Simulation summary

r²SCAN gives the neutral Ge vacancy (V_{Ge}) in B20-type RhGe (calculated in a cell of 32 atoms) an electronic DOS in a window of about ±0.4 eV centered on the Fermi energy of 0.489 states/eV per atom.
PBE predicts that the neutral In vacancy (V_{In}) (next to 6 In and 6 Ta) in ScTaInC [P6̄m2] (calculated in a cell of 32 atoms) has an electronic DOS in a window of about ±0.4 eV centered on the Fermi energy of 0.497 states/eV per atom.
PBEsol predicts that Ba2ZrRuO6 [P4/mmm] has an electronic DOS in a window of about ±0.4 eV centered on the Fermi energy of 0.380 states/eV per atom, a spin polarization near the Fermi level of -1.89 % and a highest spin moment of any atom of 0.607 μ_B.
LDA predicts that Pt2CdZn [P4/mmm] has an electronic DOS in a window of about ±0.4 eV centered on the Fermi energy of 0.235 states/eV per atom.
PBE gives Zr3CN [R3c] an electronic DOS in a window of about ±0.4 eV centered on the Fermi energy of 0.621 states/eV per atom.
WC gives NbW₃ [Fm3̄m] an electronic DOS in a window of about ±0.4 eV centered on the Fermi energy of 0.413 states/eV per atom.
rev-vdW-DF2 gives a Ga atom occupying a Mo lattice site (Ga_{Mo}) in TaMoS₂Te₂ [P6̄m2] (sublattice concentration 1/4) an electronic DOS in a window of about ±0.4 eV centered on the Fermi energy of 0.710 states/eV per atom.
PBE+D4 gives the neutral Li interstitial (Liᵢ) in Ga₂Al₂N₃P [P3m1] (calculated in a cell of 32 atoms) an electronic DOS in a window of about ±0.4 eV centered on the Fermi energy of 0.111 states/eV per atom.
optB88-vdW gives Ti₈Al₄CN₃ [P3̄m1] an electronic DOS in a window of about ±0.4 eV centered on the Fermi energy of 0.451 states/eV per atom.
r²SCAN gives the neutral Pd vacancy (V_{Pd}) in FePdSi₄ [R3̄m] (calculated in a cell of 24 atoms) an electronic DOS in a window of about ±0.4 eV centered on the Fermi energy of 0.358 states/eV per atom.
r²SCAN predicts that AlNi [R-3m] has an electronic DOS in a window of about ±0.4 eV centered on the Fermi energy of 0.475 states/eV per atom.
PBE gives pyrite IrO₂ (remark: doubtful) an electronic DOS in a window of about ±0.4 eV centered on the Fermi energy of 0.607 states/eV per atom.
r2SCAN+rVV10 gives an Al atom occupying a Ge lattice site (Al_{Ge}) in TiGeSi [Imm2] (x_Al = 11.1%) an electronic DOS in a window of about ±0.4 eV centered on the Fermi energy of 0.486 states/eV per atom.
r²SCAN gives CSi₃ [P4̄m2] an electronic DOS in a window of about ±0.4 eV centered on the Fermi energy of 0.091 states/eV per atom.
PBEsol predicts that pyrite-type PtBi2 [Pa-3] has an electronic DOS in a window of about ±0.4 eV centered on the Fermi energy of 0.365 states/eV per atom.
PBEsol predicts that AuPTeI [Pmc2₁] has an electronic DOS in a window of about ±0.4 eV centered on the Fermi energy of 0.434 states/eV per atom.